Simulation summary

r2SCAN meta-GGA gives a neutral Ni-on-P antisite in SrNi6P2 (P4/mmm) (36-atom cell) a mean density of states in a window of roughly ±0.4 eV centred on EF of 0.941 states/eV per atom, a spin polarization around the Fermi energy of -32.83 % and a maximum site-projected spin moment of 0.879 μB.

OFR2 predicts that LaYRu2Zn (Cm) has a mean density of states in a window of roughly ±0.4 eV centred on EF of 0.791 states/eV per atom.

HSE06 hybrid DFT predicts that a neutral Ni-on-Mg antisite (14-fold site) in Mg3Ni2In2 (R-3m) (28-atom cell) has a mean density of states in a window of roughly ±0.4 eV centred on EF of 0.275 states/eV per atom.

mBEEF predicts that Pb substituting for Ga (site 3 of 5) in Rh3Ga5 (P-1) (1 in 20) has a mean density of states in a window of roughly ±0.4 eV centred on EF of 0.308 states/eV per atom.

HISS predicts that FePt₂Pd₂Ni₃ (P2/m, monoclinic) has a mean density of states in a window of roughly ±0.4 eV centred on EF of 0.255 states/eV per atom, a spin polarization around the Fermi energy of 0.11 % and a maximum site-projected spin moment of 3.557 μB.

HSE06 hybrid DFT predicts that MgYSn₂ (P4/mmm, tetragonal) has a mean density of states in a window of roughly ±0.4 eV centred on EF of 0.435 states/eV per atom.

r2SCAN meta-GGA predicts that Mo₂PtC (P3̄m1, trigonal) has a mean density of states in a window of roughly ±0.4 eV centred on EF of 0.672 states/eV per atom.

r2SCAN meta-GGA predicts that a Fe_Ni center (site 1 of 5) in TaNi₁₄Ga (P4/mmm, tetragonal) (substituted fraction x = 1/28) has a mean density of states in a window of roughly ±0.4 eV centred on EF of 0.864 states/eV per atom, a spin polarization around the Fermi energy of -62.23 %, a total spin moment ms of the cell of 15.21 μB and a maximum site-projected spin moment of 3.296 μB.